Calculated properties

formula & method & remark & result \\
\hline
a-Si-Ca-Al-O (cation ratio Si:Ca:Al = 44:40:16) & r2SCAN+rVV10 & a learned potential made the glass & mass density ρ$_m$ 2.762 g/cm³; Young's modulus E 68.9 GPa; mean cationic coordination number ⟨CN⟩ 4.87; mean nearest-neighbour bond distance 2.038 Å; formation energy E$_f$ -3.21 eV per atom \\
a-Sn-In-Al-Si-O (cation ratio Sn:In:Al:Si = 50:34:8:8) & r2SCAN+rVV10 & a learned potential made the glass & mass density ρ$_m$ 6.131 g/cm³; Young's modulus E 117 GPa; mean cationic coordination number ⟨CN⟩ 5.49; mean nearest-neighbour bond distance 2.054 Å; formation energy E$_f$ -1.95 eV per atom \\
amorphous germanium-antimony-tellurium (12 at.% Ge, 30 at.% Sb and 58 at.% Te) & r2SCAN+rVV10 & a learned potential made the glass & mass density ρ$_m$ 5.748 g/cm³; Young's modulus E 21.1 GPa; average CN 2.74; mean nearest-neighbour bond distance 2.854 Å; formation energy E$_f$ 0.0187 eV per atom \\
a-Al-Si-Ca-O (cation ratio Al:Si:Ca = 53:35:12) & r2SCAN+rVV10 & a learned potential made the glass & mass density ρ$_m$ 2.774 g/cm³; Young's modulus E 105 GPa; mean cationic coordination number ⟨CN⟩ 4.56; mean nearest-neighbour bond distance 1.855 Å; formation energy E$_f$ -3.14 eV per atom \\
a-La$_{24.5}$Hf$_{15.7}$O$_{43}$N$_{16.7}$ & r2SCAN+rVV10 & a learned potential made the glass & mass density ρ$_m$ 7.436 g/cm³; Young's modulus E 95.0 GPa; mean cationic coordination number ⟨CN⟩ 6.09; mean nearest-neighbour bond distance 2.361 Å; formation energy E$_f$ -3.10 eV per atom \\
a-Ta-Zr-La-O (cation ratio Ta:Zr:La = 40:39:21) & r2SCAN+rVV10 & a learned potential made the glass & mass density ρ$_m$ 6.735 g/cm³; Young's modulus E 106 GPa; mean cationic coordination number ⟨CN⟩ 6.34; mean nearest-neighbour bond distance 2.163 Å; formation energy E$_f$ -3.44 eV per atom \\
a-B$_{29.2}$Al$_{14.4}$O$_{38.3}$N$_{18}$ & r2SCAN+rVV10 & a learned potential made the glass & mass density ρ$_m$ 2.364 g/cm³; Young's modulus E 95.3 GPa; mean cationic coordination number ⟨CN⟩ 3.46; mean nearest-neighbour bond distance 1.590 Å; formation energy E$_f$ -2.15 eV per atom \\
a-Si$_{14.5}$Al$_{11.2}$Hf$_{10.5}$O$_{57.4}$N$_{6.4}$ & r2SCAN+rVV10 & a learned potential made the glass & mass density ρ$_m$ 4.770 g/cm³; Young's modulus E 114 GPa; mean cationic coordination number ⟨CN⟩ 4.67; mean nearest-neighbour bond distance 1.861 Å; formation energy E$_f$ -3.02 eV per atom \\
amorphous Zn36In24Sn22Mg18 oxide & r2SCAN+rVV10 & a learned potential made the glass & mass density ρ$_m$ 5.812 g/cm³; Young's modulus E 105 GPa; mean cationic coordination number ⟨CN⟩ 5.01; mean nearest-neighbour bond distance 2.061 Å; formation energy E$_f$ -1.87 eV per atom \\
amorphous Y/La-doped HfO$_2$ (18 cation % Y and 6 cation % La) & r2SCAN+rVV10 & a learned potential made the glass & mass density ρ$_m$ 8.701 g/cm³; Young's modulus E 145 GPa; mean cationic coordination number ⟨CN⟩ 6.53; mean nearest-neighbour bond distance 2.176 Å; formation energy E$_f$ -3.78 eV per atom \\
a-Si-Hf-Zr-Ta-O (cation ratio Si:Hf:Zr:Ta = 50:19:18:13) & r2SCAN+rVV10 & a learned potential made the glass & mass density ρ$_m$ 4.790 g/cm³; Young's modulus E 85.4 GPa; mean cationic coordination number ⟨CN⟩ 4.94; mean nearest-neighbour bond distance 1.892 Å; formation energy E$_f$ -3.21 eV per atom \\
amorphous Si70B24Al6 oxynitride with 17% N & r2SCAN+rVV10 & a learned potential made the glass & mass density ρ$_m$ 2.323 g/cm³; Young's modulus E 82.5 GPa; mean cationic coordination number ⟨CN⟩ 3.74; mean nearest-neighbour bond distance 1.606 Å; formation energy E$_f$ -2.51 eV per atom \\
amorphous silver-germanium-antimony-tellurium (25 at.% Ag, 9 at.% Ge, 14 at.% Sb and 52 at.% Te) & r2SCAN+rVV10 & a learned potential made the glass & mass density ρ$_m$ 6.556 g/cm³; Young's modulus E 32.7 GPa; average CN 4.00; mean nearest-neighbour bond distance 2.846 Å; formation energy E$_f$ 0.00337 eV per atom \\
amorphous iron-phosphorus-carbon alloy (74 at.% Fe, 18 at.% P and 8 at.% C) & r²SCAN & a learned potential made the glass & mass density ρ$_m$ 7.017 g/cm³; average CN 11.8; mean nearest-neighbour bond distance 2.521 Å; formation energy E$_f$ -0.0120 eV per atom \\
amorphous germanium-selenium-sulfur (5 at.% Ge, 89 at.% Se and 6 at.% S) & r2SCAN+rVV10 & a learned potential made the glass & mass density ρ$_m$ 4.102 g/cm³; Young's modulus E 11.5 GPa; average CN 2.11; mean nearest-neighbour bond distance 2.347 Å; formation energy E$_f$ 0.0488 eV per atom \\
amorphous iron-hafnium-nickel-boron alloy (45 at.% Fe, 20 at.% Hf, 14 at.% Ni and 21 at.% B) & r²SCAN & a learned potential made the glass & mass density ρ$_m$ 9.774 g/cm³; average CN 11.9; mean nearest-neighbour bond distance 2.566 Å; formation energy E$_f$ -0.126 eV per atom \\
amorphous gallium-arsenic-sulfur (19 at.% Ga, 10 at.% As and 71 at.% S) & r2SCAN+rVV10 & a learned potential made the glass & mass density ρ$_m$ 2.879 g/cm³; Young's modulus E 20.8 GPa; average CN 2.61; mean nearest-neighbour bond distance 2.243 Å; formation energy E$_f$ -0.276 eV per atom \\
amorphous germanium-silicon-selenium (19 at.% Ge, 7 at.% Si and 74 at.% Se) & a learned potential & - & ρ$_{mass}$ 3.738 g/cm³; number density (ρ$_N$) 30.33 atoms/nm³; mean coordination number (MCN) 2.524 \\
amorphous Ta35Hf30Si29Zr6 oxide & r2SCAN+rVV10 & a learned potential made the glass & mass density ρ$_m$ 6.284 g/cm³; Young's modulus E 89.7 GPa; mean cationic coordination number ⟨CN⟩ 5.26; mean nearest-neighbour bond distance 1.936 Å; formation energy E$_f$ -3.21 eV per atom \\
a-Hf$_{23.1}$Si$_{14.1}$O$_{39.6}$N$_{23.2}$ & r2SCAN+rVV10 & a learned potential made the glass & mass density ρ$_m$ 7.307 g/cm³; Young's modulus E 143 GPa; mean cationic coordination number ⟨CN⟩ 5.23; mean nearest-neighbour bond distance 2.001 Å; formation energy E$_f$ -2.65 eV per atom \\
amorphous Ge40Te43S17 & r2SCAN+rVV10 & a learned potential made the glass & mass density ρ$_m$ 4.885 g/cm³; Young's modulus E 24.0 GPa; average CN 2.79; mean nearest-neighbour bond distance 2.552 Å; formation energy E$_f$ -0.0250 eV per atom \\
amorphous Ta47Hf37Nb16 oxide & r2SCAN+rVV10 & a learned potential made the glass & mass density ρ$_m$ 7.595 g/cm³; Young's modulus E 102 GPa; mean cationic coordination number ⟨CN⟩ 5.94; mean nearest-neighbour bond distance 2.021 Å; formation energy E$_f$ -3.23 eV per atom \\
amorphous germanium-tellurium (39 at.% Ge and 61 at.% Te) & r2SCAN+rVV10 & a learned potential made the glass & mass density ρ$_m$ 5.524 g/cm³; Young's modulus E 26.4 GPa; formation energy E$_f$ 0.0580 eV per atom \\
a-Zn-Ga-W-O (cation ratio Zn:Ga:W = 56:37:7) & r2SCAN+rVV10 & a learned potential made the glass & mass density ρ$_m$ 5.649 g/cm³; Young's modulus E 91.7 GPa; mean cationic coordination number ⟨CN⟩ 4.44; mean nearest-neighbour bond distance 1.938 Å; formation energy E$_f$ -1.82 eV per atom \\
amorphous cobalt-iron-niobium alloy (63 at.% Co, 27 at.% Fe and 10 at.% Nb) & r²SCAN & a learned potential made the glass & mass density ρ$_m$ 8.549 g/cm³; average CN 12.7; mean nearest-neighbour bond distance 2.580 Å; formation energy E$_f$ 0.0720 eV per atom \\
a-Zn-Si-Sn-In-O (cation ratio Zn:Si:Sn:In = 44:23:22:11) & r2SCAN+rVV10 & a learned potential made the glass & mass density ρ$_m$ 5.253 g/cm³; Young's modulus E 95.5 GPa; mean cationic coordination number ⟨CN⟩ 4.72; mean nearest-neighbour bond distance 1.962 Å; formation energy E$_f$ -2.02 eV per atom \\
a-Ta-Y-Si-O (cation ratio Ta:Y:Si = 59:22:19) & r2SCAN+rVV10 & a learned potential made the glass & mass density ρ$_m$ 6.095 g/cm³; Young's modulus E 77.7 GPa; mean cationic coordination number ⟨CN⟩ 5.42; mean nearest-neighbour bond distance 2.001 Å; formation energy E$_f$ -3.18 eV per atom \\
amorphous arsenic-selenium (44 at.% As and 56 at.% Se) & a learned potential & - & ρ$_{mass}$ 4.251 g/cm³; number density (ρ$_N$) 33.17 atoms/nm³; mean coordination number (MCN) 2.448 \\
a-B$_{28.4}$Si$_{12.2}$O$_{44.6}$N$_{14.9}$ & r2SCAN+rVV10 & a learned potential made the glass & mass density ρ$_m$ 2.152 g/cm³; Young's modulus E 57.5 GPa; mean cationic coordination number ⟨CN⟩ 3.27; mean nearest-neighbour bond distance 1.491 Å; formation energy E$_f$ -2.17 eV per atom \\
a-Al-Zr-Ta-Nb-O (cation ratio Al:Zr:Ta:Nb = 38:24:21:17) & r2SCAN+rVV10 & a learned potential made the glass & mass density ρ$_m$ 5.379 g/cm³; Young's modulus E 132 GPa; mean cationic coordination number ⟨CN⟩ 5.65; mean nearest-neighbour bond distance 1.976 Å; formation energy E$_f$ -3.21 eV per atom \\
amorphous La34Si34Al16P16 oxide & r2SCAN+rVV10 & a learned potential made the glass & mass density ρ$_m$ 4.054 g/cm³; Young's modulus E 72.9 GPa; mean cationic coordination number ⟨CN⟩ 5.17; mean nearest-neighbour bond distance 2.065 Å; formation energy E$_f$ -3.24 eV per atom \\
a-Si$_{14.2}$Sc$_{11}$Al$_{10.2}$Ti$_{3.9}$O$_{45.4}$N$_{15.1}$ & a learned potential & - & ρ$_{mass}$ 3.119 g/cm³; number density (ρ$_N$) 81.71 atoms/nm³; mean cationic coordination number 4.674 \\